Computed values

1. wurtzite AlN in P6_3mc, no. 186, Al_N, charge +3, spin 1/2, about C1 symmetry, nucleus: Al with 4 N at 1.87 to 1.91 Å, 4.68 Å from the atom with the most spin: PBEsol on HSE06 geometries (remark: this charge is never the stable one; the isotropic part lacks core polarization) ²⁷Al isotropic hyperfine coupling constant 26.4 MHz, axial part b of the aluminum-27 hyperfine interaction (A∥ = A_iso + 2b) 2.02 MHz
2. corundum (Al2O3), Al_i, charge -2, spin 1/2, about C3 symmetry, nucleus: Al with 3 O at 1.81 Å and 1 Al at 2.25 Å, 4.67 Å from the atom with the most spin: HSE06 (remark: the state is in doubt; the isotropic part lacks core polarization) ²⁷Al isotropic hyperfine coupling constant 15.2 MHz, axial part b of the aluminum-27 hyperfine interaction (A∥ = A_iso + 2b) 1.17 MHz
3. α-quartz SiO2 in P3221, Al on Si's site next to Al on Si's site, charge -1, spin 1/2, about C1 symmetry, nucleus: Al with 4 O at 1.70 to 1.82 Å, part of the defect, 1.82 Å from the atom with the most spin: PBEsol on HSE06 geometries (remark: the isotropic part lacks core polarization) ²⁷Al isotropic hyperfine coupling constant -24.3 MHz, axial part b of the aluminum-27 hyperfine interaction (A∥ = A_iso + 2b) 0.86 MHz
4. diamond cubic Si, Al_Si–Au_Si pair, charge -1, spin 1/2, about Cs symmetry, nucleus: Al with 3 Si at 2.43 to 2.44 Å and 1 Au at 2.53 Å, part of the defect, 3.77 Å from the atom with the most spin: PBEsol on HSE06 geometries (remark: the isotropic part lacks core polarization) ²⁷Al isotropic hyperfine coupling constant -5.18 MHz, axial part b of the aluminum-27 hyperfine interaction (A∥ = A_iso + 2b) -0.91 MHz
5. HfZrO4 in Pc, Al on Hf's site, polar orthorhombic phase, Hf and Zr in alternate (001) planes, charge +1, spin 1, about C1 symmetry, nucleus: Al with 5 O at 1.84 to 1.94 Å, part of the defect, 1.94 Å from the atom with the most spin: r²SCAN on HSE06 geometries (remark: a lower, rearranged state exists; the isotropic part lacks core polarization) ²⁷Al isotropic hyperfine coupling constant -15.0 MHz, axial part b of the aluminum-27 hyperfine interaction (A∥ = A_iso + 2b) -0.31 MHz